Computed values

Crystal & Case & Method & Remark & Smallest bond length d(Ti–N) [Å] & Maximum Ti–N bond length [Å] & d(Ti–N_ads) [Å] \\
\hline
bare TiN(100) & surface Ti atom (bonded to 5 N, and to N of the adsorbate; 0.1 Å below the adsorbate-free surface's top heavy atom; one of 2 alike) beside the adsorbed product of the step SiH2(NEt2)2 → SiH2(NEt2)* + NEt2*, coverage 0.86 per nm² & r2SCAN+rVV10 & the program warned about the relaxation's electronic state; the product may have lower forms & 2.00 & 2.27 & 2.53 \\